Computed values

[transition-state theory on HSE06-D3(BJ)//r²SCAN+rVV10] amorphous SiO2 with a methylated surface, used as a model of SiOCH, having 2.8 Si-CH3 and 1.4 OH per square nanometer, reaction [C8H17O3P]H* + Ru(EtCp)2 → [C8H17O3P]Ru(EtCp)* + EtCpH (Ru(EtCp)2 = bis(ethylcyclopentadienyl)ruthenium) at a full inhibitor layer of octylphosphonic acid (bound by OctPO3H2 + OH* → PC8H18O3* + H2O; 0.7 per nm²), lateral cell area 1.45 nm², under 10 Pa of gas (remark: not checked against measurements; an unconfirmed saddle; one patch of a glass that a learned potential made; the product can fall back, so it assumes a further step that takes 1 s; the separated products may be too high; the slab may have a lower form; with estimated vibrations): base-10 logarithm of the per-site net rate in s⁻¹ at 150 °C, assuming no competing reactions = -18.5, base-10 logarithm of the per-site net rate in s⁻¹ at 250 °C, assuming no competing reactions = -14.3, base-10 logarithm of the per-site net rate in s⁻¹ at 350 °C, assuming no competing reactions = -11.8
[transition-state theory on rev-vdW-DF2//r²SCAN+rVV10] clean W(110) surface, reaction [CH3S]* + Mo(CO)6 → [CH3S]Mo(CO)5* + CO at a full inhibitor layer of methanethiol (bound by MeSH → CH3S* + ½ H2; 8.1 per nm²), lateral cell area 1.48 nm², under 10 Pa of gas (remark: not checked against measurements; a higher saddle may lie on the way; a product has no bond to the surface, and might desorb; from a constrained structure, not a true saddle; with estimated vibrations): base-10 logarithm of the per-site net rate in s⁻¹ at 150 °C, assuming no competing reactions = -35.5, base-10 logarithm of the per-site net rate in s⁻¹ at 250 °C, assuming no competing reactions = -29.2, base-10 logarithm of the per-site net rate in s⁻¹ at 350 °C, assuming no competing reactions = -24.9
[transition-state theory on rev-vdW-DF2//r²SCAN+rVV10] amorphous Si3N4 with 4.3 NH2 and 4.3 NH per nm², reaction N-H* + Si3H8 → N-SiH2(SiH3)* + SiH4, 1.16 nm² cell, gas at 10 Pa (remark: this method missed its lab check on sticking probabilities; its edge-sharing tetrahedra may be unusually reactive; one patch of a glass that a learned potential made; other bonds change too; the saddle may be that of another motion; the slab has a lower form): base-10 logarithm of the per-site net rate in s⁻¹ at 150 °C, assuming no competing reactions = -8.1, base-10 logarithm of the per-site net rate in s⁻¹ at 250 °C, assuming no competing reactions = -6.6, base-10 logarithm of the per-site net rate in s⁻¹ at 350 °C, assuming no competing reactions = -5.6, base-10 logarithm of the per-site net rate in s⁻¹ at 450 °C, assuming no competing reactions = -4.8
[transition-state theory on rev-vdW-DF2//r²SCAN+rVV10] bare Ru(0001), reaction [C6H6N]* + Ru(dmbd)(CO)3 → [C6H6N]Ru(dmbd)(CO)2* + CO (Ru(dmbd)(CO)3 = tricarbonyl(2,3-dimethylbutadiene)ruthenium) at a full inhibitor layer of aniline (bound by aniline → C6H6N* + ½ H2; 1.9 per nm²), 1.57 nm² cell, gas at 10 Pa (remark: not checked against measurements; from a constrained structure, not a true saddle; the product can fall back, so it assumes a further step that takes 1 s; with estimated vibrations): base-10 logarithm of the per-site net rate in s⁻¹ at 150 °C, assuming no competing reactions = -2.1, base-10 logarithm of the per-site net rate in s⁻¹ at 250 °C, assuming no competing reactions = -2.3, base-10 logarithm of the per-site net rate in s⁻¹ at 350 °C, assuming no competing reactions = -3.0